First-principles data

Calculations on GeSb4Se4 (P-3m1) (start: HSE06) with G₀W₀@HSE06 with spin-orbit coupling yield a margin of the class by G0W0 of 0.66 eV and an inversion energy by G0W0 (negative if inverted) of -0.68 eV.

With G₀W₀@HSE06 with spin-orbit coupling, we obtain for Sr2Au2BiAs (Pmma) (start: HSE06) a margin of the class by G0W0 of 0.48 eV, an inversion energy by G0W0 (negative if inverted) of -0.48 eV and a lasting inversion energy by G0W0 of -0.48 eV.

Calculations on BaIn2Ge2As2 (R-3m) (start: HSE06) with G₀W₀@HSE06 with spin-orbit coupling yield a margin of the class by G0W0 of 0.53 eV, an inversion energy by G0W0 (negative if inverted) of -0.53 eV and a lasting inversion energy by G0W0 of -0.53 eV.

Calculations on MgZnSb2 (P42/mmc) (start: HSE06) with G₀W₀@HSE06 with spin-orbit coupling yield a margin of the class by G0W0 of 0.49 eV, an inversion energy by G0W0 (negative if inverted) of -1.00 eV and a lasting inversion energy by G0W0 of -0.49 eV.

Calculations on CaAgBi (F-43m) (start: HSE06) with G₀W₀@HSE06 with spin-orbit coupling yield a margin of the class by G0W0 of 1.14 eV, an inversion energy by G0W0 (negative if inverted) of -1.14 eV and a lasting inversion energy by G0W0 of -1.14 eV.

Calculations on Tl3GaSb4 (P-43m) (start: HSE06) with G₀W₀@HSE06 with spin-orbit coupling yield a margin of the class by G0W0 of 1.01 eV, an inversion energy by G0W0 (negative if inverted) of -1.27 eV and a lasting inversion energy by G0W0 of -1.01 eV.

Calculations on Hg2AuGaTe4 (I-42m) (start: HSE06) with G₀W₀@HSE06 with spin-orbit coupling yield a margin of the class by G0W0 of 0.04 eV and an inversion energy by G0W0 (negative if inverted) of -0.13 eV.

Calculations on Na2Sn3S4 (R-3m) (start: HSE06) with G₀W₀@HSE06 with spin-orbit coupling yield a margin of the class by G0W0 of 0.00 eV, an inversion energy by G0W0 (negative if inverted) of -0.09 eV and a lasting inversion energy by G0W0 of 0.00 eV.

Calculations on SrSn2 (P-3m1) (start: HSE06) with G₀W₀@HSE06 with spin-orbit coupling yield a margin of the class by G0W0 of 0.72 eV, an inversion energy by G0W0 (negative if inverted) of -1.03 eV and a lasting inversion energy by G0W0 of -0.72 eV.

With G₀W₀@HSE06 with spin-orbit coupling, we obtain for NaGa4PbSb3 (P-43m) (start: HSE06) a margin of the class by G0W0 of 0.49 eV, an inversion energy by G0W0 (negative if inverted) of -0.49 eV and a lasting inversion energy by G0W0 of -0.49 eV.

Calculations on In4SnSb2Se (I-42m) (start: HSE06) with G₀W₀@HSE06 with spin-orbit coupling yield a margin of the class by G0W0 of 0.05 eV and an inversion energy by G0W0 (negative if inverted) of 0.05 eV.

With G₀W₀@HSE06 with spin-orbit coupling, we obtain for half-Heusler yttrium platinum bismuth (start: HSE06) a margin of the class by G0W0 of 0.92 eV, an inversion energy by G0W0 (negative if inverted) of -0.92 eV and a lasting inversion energy by G0W0 of -0.92 eV.

Calculations on Ca2SnGe5Se8 (Cmmm) (start: r²SCAN) with G0W0's levels and their symmetry (from r2SCAN, with HSE06's spin-orbit coupling) yield a margin of the class by G0W0 of 0.45 eV and an inversion energy by G0W0 (negative if inverted) of -0.45 eV.

Calculations on chalcopyrite-type zinc tin antimonide (start: HSE06) with G₀W₀@HSE06 with spin-orbit coupling yield a margin of the class by G0W0 of 0.36 eV and an inversion energy by G0W0 (negative if inverted) of 0.36 eV.

With G₀W₀@HSE06 with spin-orbit coupling, we obtain for BaSbAs2 (C2/m) (start: HSE06) a margin of the class by G0W0 of 0.12 eV, an inversion energy by G0W0 (negative if inverted) of -0.12 eV and a lasting inversion energy by G0W0 of -0.12 eV.

Calculations on HgGeSb2 (I-42d) (start: HSE06) with G₀W₀@HSE06 with spin-orbit coupling yield a margin of the class by G0W0 of 0.13 eV, an inversion energy by G0W0 (negative if inverted) of -0.88 eV and a lasting inversion energy by G0W0 of -0.13 eV.